- orthorhombic AlTaO4 [Cmmm, orthorhombic]: GGA-PBE mass per unit volume 7.084 g/cm^3, mean distance to the closest neighbouring atom 1.961 Å, unit-cell parameter a 6.440 Å, b-axis lattice constant 6.589 Å, c lattice constant 3.004 Å, closest interatomic contact involving aluminum 1.943 Å; vs experimental value: AlTaO4 (alumotantite, Pbcn): density 7.47 g/cm³
- α-CsPbBr3: r²SCAN mass per unit volume 4.603 g/cm^3, mean distance to the closest neighbouring atom 3.214 Å, unit-cell parameter a 5.936 Å, ⟨d⟩ from the Pb site to its 6 NNs 2.968 Å; vs experimental value: a = 5.874 Å (cubic perovskite); CsPbBr3 (orthorhombic, Pnma): density 4.86 g/cm³
- trigonal VWSb2 [P-3m1, trigonal]: GGA-PBE mass per unit volume 9.286 g/cm^3, mean distance to the closest neighbouring atom 2.757 Å, unit-cell parameter a 4.277 Å, c lattice constant 5.400 Å, ⟨d⟩ from the V site to its 8 NNs 2.785 Å
- trigonal WSiC2 [P3m1, trigonal]: GGA-PBE mass per unit volume 8.362 g/cm^3, mean distance to the closest neighbouring atom 1.947 Å, unit-cell parameter a 3.116 Å, c lattice constant 11.14 Å, ⟨d⟩ from the W site to its 4 NNs 2.050 Å
- CaFeOS [Cmcm]: GGA-PBE mass per unit volume 3.698 g/cm^3, mean distance to the closest neighbouring atom 2.204 Å, unit-cell parameter a 3.703 Å, c lattice constant 5.782 Å, ⟨d⟩ from the Fe site to its 2 NNs 1.941 Å
- diamond-cubic Si, at 10 GPa: GGA-PBE mass per unit volume 2.493 g/cm^3, mean distance to the closest neighbouring atom 2.299 Å, closest interatomic contact involving silicon 2.299 Å; vs experimental value: Si (cubic, Fd-3m) at ambient pressure: density 2.33 g/cm³ (298 K)
- monoclinic SnF4 [P2/c, monoclinic]: PBE+D3(BJ) mass per unit volume 4.349 g/cm^3, mean distance to the closest neighbouring atom 1.977 Å, unit-cell parameter a 5.347 Å, b-axis lattice constant 5.700 Å, c lattice constant 5.218 Å, ∠(a, c) of the conventional cell 110.8 degrees; vs experimental value: SnF4 (I4/mmm): density 4.78 g/cm³ (292 K)
- BaSnO2S [P4mm]: GGA-PBE mass per unit volume 5.145 g/cm^3, mean distance to the closest neighbouring atom 2.303 Å, unit-cell parameter a 4.039 Å, c lattice constant 6.334 Å, ⟨d⟩ from the Sn site to its 3 NNs 2.137 Å
- orthorhombic InYSc2N4 [Pmm2, orthorhombic]: GGA-PBE mass per unit volume 4.874 g/cm^3, mean distance to the closest neighbouring atom 2.166 Å, unit-cell parameter a 3.819 Å, b-axis lattice constant 4.694 Å, c lattice constant 6.644 Å, ⟨d⟩ from the Sc site to its 3 NNs 2.145 Å
- zinc-blende AlAs, +0.8% biaxial strain in the (110) plane: r²SCAN mass per unit volume 3.659 g/cm^3, mean distance to the closest neighbouring atom 2.463 Å, shortest Al nearest-neighbour distance 2.463 Å, longest Al–neighbour distance in the first coordination sphere 2.472 Å, out-of-plane strain ε_⊥ for the (110) orientation -0.446 %; vs experimental value: unstrained AlAs (F-43m): density 3.79 g/cm³ (298 K)
- tetragonal VWN2Se2 [P4/mmm, tetragonal]: PBE+D3(BJ) mass per unit volume 8.293 g/cm^3, mean distance to the closest neighbouring atom 2.208 Å, unit-cell parameter a 4.029 Å, c lattice constant 5.191 Å, ⟨d⟩ from the V site to its 4 NNs 2.014 Å
- trigonal ZrSi3Ge4 [P3m1, trigonal]: GGA-PBE mass per unit volume 4.077 g/cm^3, mean distance to the closest neighbouring atom 2.453 Å, unit-cell parameter a 3.994 Å, c lattice constant 13.74 Å, ⟨d⟩ from the Zr site to its 4 NNs 2.657 Å
- orthorhombic AgSe [Pnma, orthorhombic]: GGA-PBE mass per unit volume 6.653 g/cm^3, mean distance to the closest neighbouring atom 2.577 Å, unit-cell parameter a 19.92 Å, b-axis lattice constant 8.174 Å, c lattice constant 4.582 Å, average Se-site bond length (first coordination sphere) 2.788 Å
- rhombohedral In2CS [R3m, rhombohedral]: LDA (remark: doubtful) mass per unit volume 5.725 g/cm^3, mean distance to the closest neighbouring atom 2.242 Å, unit-cell parameter a 3.750 Å, average In-site bond length (first coordination sphere) 2.184 Å
- ZnCdSnO3 [P4mm]: r2SCAN+D3(BJ) mass per unit volume 6.130 g/cm^3, mean distance to the closest neighbouring atom 2.127 Å, unit-cell parameter a 3.993 Å, c lattice constant 11.70 Å, ⟨d⟩ from the Zn site to its 4 NNs 2.043 Å
- orthorhombic HfMoSi2 [Pmm2, orthorhombic]: r²SCAN mass per unit volume 8.556 g/cm^3, mean distance to the closest neighbouring atom 2.632 Å, unit-cell parameter a 3.203 Å, b-axis lattice constant 4.072 Å, c lattice constant 4.919 Å, ⟨d⟩ from the Hf site to its 12 NNs 2.893 Å